Simulation summary

Task: estimate the r2SCAN+rVV10 result for K2TlF3 (space group I4/mmm).
Answer: mass density 4.85 g cm⁻³, signed distance to the hull of all other phases (positive above) 26 meV/atom and cohesion energy 3.72 eV per atom

Task: estimate the r2SCAN+U result for LiNi2O4 (space group Imma).
Answer: mass density 4.84 g cm⁻³ and signed distance to the hull of all other phases (positive above) -14 meV/atom

Task: estimate the r2SCAN result for half-Heusler LiMgP.
Answer: mass density 1.93 g cm⁻³, signed distance to the hull of all other phases (positive above) -89 meV/atom and cohesion energy 3.13 eV per atom

Task: estimate the r2SCAN+rVV10 result for Cs7RbTe2S10 (space group P1).
Answer: mass density 3.89 g cm⁻³, signed distance to the hull of all other phases (positive above) -1 meV/atom and cohesion energy 3.13 eV per atom

Q: What does r2SCAN give for AgCuGa2Se4 (space group I-4)?
A: The mass density is 5.58 g cm⁻³, the signed distance to the hull of all other phases (positive above) is 11 meV/atom and the cohesion energy is 3.37 eV per atom.

Q: What does r2SCAN give for TaNb2MoCo2 (space group Fmm2)?
A: The mass density is 10.74 g cm⁻³, the signed distance to the hull of all other phases (positive above) is 82 meV/atom, the cohesion energy is 6.06 eV per atom and the DOS(EF) is 0.83 per eV per atom.

Task: estimate the r2SCAN+rVV10 result for RuRhSb2 (space group Pmn21).
Answer: mass density 10.16 g cm⁻³, signed distance to the hull of all other phases (positive above) -14 meV/atom, cohesion energy 4.92 eV per atom and DOS(EF) 0.20 per eV per atom

Task: estimate the r2SCAN result for NbMoB3 (space group Cmcm).
Answer: mass density 7.61 g cm⁻³, signed distance to the hull of all other phases (positive above) -8 meV/atom, cohesion energy 6.80 eV per atom and DOS(EF) 0.32 per eV per atom

Q: What does r2SCAN give for K2Li3Bi4 (space group I4/mmm)?
A: The mass density is 6.30 g cm⁻³, the signed distance to the hull of all other phases (positive above) is 63 meV/atom, the cohesion energy is 2.17 eV per atom and the DOS(EF) is 0.30 per eV per atom.

Q: What does r2SCAN+rVV10 give for CsYCdSe3 (space group Cmcm)?
A: The mass density is 5.08 g cm⁻³, the signed distance to the hull of all other phases (positive above) is -7 meV/atom and the cohesion energy is 4.03 eV per atom.
When it is measured, the density is 5.114 g/cm³ (orthorhombic, 153 K, calculated from X-ray cell).

Q: What does r2SCAN+rVV10 give for PbSn2Cl6 (space group P212121)?
A: The mass density is 4.68 g cm⁻³, the signed distance to the hull of all other phases (positive above) is 2 meV/atom and the cohesion energy is 3.29 eV per atom.

Task: estimate the r2SCAN result for LiB3 (space group P42/mmc).
Answer: mass density 1.73 g cm⁻³, signed distance to the hull of all other phases (positive above) 12 meV/atom and cohesion energy 5.30 eV per atom

Q: What does r2SCAN give for NaTi3N4 (space group C2/m)?
A: The mass density is 4.68 g cm⁻³, the cohesion energy is 5.84 eV per atom and the DOS(EF) is 0.27 per eV per atom.

Q: What does r2SCAN+rVV10 give for vacancy-ordered double perovskite Rb2PtI6?
A: The mass density is 5.33 g cm⁻³, the signed distance to the hull of all other phases (positive above) is -55 meV/atom and the cohesion energy is 2.71 eV per atom.

Task: estimate the r2SCAN+rVV10 result for Rb2Se5 (space group C2/m).
Answer: mass density 4.42 g cm⁻³, signed distance to the hull of all other phases (positive above) -10 meV/atom and cohesion energy 2.87 eV per atom

Q: What does r2SCAN+rVV10 give for Ag2InRhF8 (space group P-1)?
A: The mass density is 5.75 g cm⁻³, the signed distance to the hull of all other phases (positive above) is 40 meV/atom and the cohesion energy is 3.75 eV per atom.